Q: What does DFT (PBEsol) give for NTi (on the lattice of HfN) (remark: without LO-TO splitting)?
A: The top zone-centre optical mode is 319 cm^-1.